F segregated at the Σ9 (114)[1-10] symmetric tilt grain boundary in bcc Mo, solute coverage of one atom per 0.84 nm²
functional: r2SCAN
remark: this method missed its lab check
segregation energy at the most stable site, relative to a substitutional site in bulk Mo (negative = favorable segregation): -2.78 eV

gas-phase dissociation Zr(MeCp)2Me(OMe) → Zr(MeCp)2(OMe) + CH3
functional: PBE0-D3(BJ)//ωB97X-D3(BJ)
remark: not checked against measurements
ΔE_diss(0 K): 2.41 eV